Calculated properties

At the r²SCAN level, BaSr2Sn3O9 (C2) shows an electrons per atom (filled shells, Ba 5p) of 5.9, a band centre from the valence band top (filled shells, Ba 5p) of -10.00 eV, an electrons per atom (filled shells, Sn 5s) of 0.6, a band centre from the valence band top (filled shells, Sn 5s) of -6.58 eV, an electrons per atom (filled shells, Sn 5p) of 0.9 and a band centre from the valence band top (filled shells, Sn 5p) of -3.74 eV.

According to r2SCAN+rVV10, RbLiSb2Se4 (Cmcm) has an electrons per atom (filled shells, Rb 4p) of 6.0, a band centre from the valence band top (filled shells, Rb 4p) of -11.00 eV, an electrons per atom (filled shells, Sb 5s) of 1.9, a band centre from the valence band top (filled shells, Sb 5s) of -8.58 eV, an electrons per atom (filled shells, Sb 5p) of 2.4 and an electrons per atom (filled shells, Se 4p) of 4.7.

According to r2SCAN+rVV10, Rb₃La₃ZrSe₈ (R3̄m) has an electrons per atom (filled shells, Se 4p) of 4.8 and a band centre from the valence band top (filled shells, Se 4p) of -1.30 eV.

According to r²SCAN, LaPt₂AlSi (P4/nmm) has an electrons per atom (filled shells, Al 3p) of 2.2, a band centre from the Fermi level (filled shells, Al 3p) of -3.26 eV, an electrons per atom (filled shells, Si 3p) of 2.8 and a band centre from the Fermi level (filled shells, Si 3p) of -4.01 eV.

At the r²SCAN level, Sr3Ir3Si2 (Pnma) shows an electrons per atom (filled shells, Ir 5d) of 8.5, a band centre from the Fermi level (filled shells, Ir 5d) of -2.30 eV, an electrons per atom (filled shells, Si 3p) of 3.0 and a band centre from the Fermi level (filled shells, Si 3p) of -3.53 eV.

At the r²SCAN level, Ba₃YHf₂O₉ (P3̄m1) shows an electrons per atom (filled shells, O 2p) of 5.1 and a band centre from the Fermi level (filled shells, O 2p) of -1.50 eV.

At the r2SCAN+rVV10 level, LiTl₂GaI₄ (P2/m) shows an electrons per atom (filled shells, Tl 6s) of 2.0, a band centre from the valence band top (filled shells, Tl 6s) of -5.02 eV, an electrons per atom (filled shells, Tl 6p) of 1.0, an electrons per atom (filled shells, Ga 4s) of 1.9, a band centre from the valence band top (filled shells, Ga 4s) of -3.79 eV and an electrons per atom (filled shells, Ga 4p) of 1.1.

According to r²SCAN, RbPbRhF6 (Imma) has an electrons per atom (filled shells, Rh 4d) of 7.1, a band centre from the valence band top (filled shells, Rh 4d) of -2.13 eV, an electrons per atom (filled shells, F 2p) of 5.6 and a band centre from the valence band top (filled shells, F 2p) of -4.17 eV.

At the r2SCAN+U level, MnRhO₄ (Cmmm) shows an electrons per atom (filled shells, Mn 3d) of 4.8, a band centre from the Fermi level (filled shells, Mn 3d) of -4.96 eV, an electrons per atom (filled shells, Rh 4d) of 6.9, a band centre from the Fermi level (filled shells, Rh 4d) of -3.65 eV, an electrons per atom (filled shells, O 2p) of 4.9 and a band centre from the Fermi level (filled shells, O 2p) of -4.27 eV.

According to r²SCAN, CuAg3In (P-1) has an electrons per atom (filled shells, In 5p) of 2.7 and a band centre from the Fermi level (filled shells, In 5p) of -3.46 eV.

According to r²SCAN, Ti₈WGa₂ (C2/m) has an electrons per atom (filled shells, Ga 4p) of 2.7 and a band centre from the Fermi level (filled shells, Ga 4p) of -2.40 eV.

At the r2SCAN+rVV10 level, GeTaF₇ (P2₁) shows an electrons per atom (filled shells, Ge 4s) of 1.8, a band centre from the valence band top (filled shells, Ge 4s) of -3.12 eV, an electrons per atom (filled shells, Ge 4p) of 0.8, a band centre from the valence band top (filled shells, Ge 4p) of -3.62 eV, an electrons per atom (filled shells, Ta 5d) of 2.0 and a band centre from the valence band top (filled shells, Ta 5d) of -5.06 eV.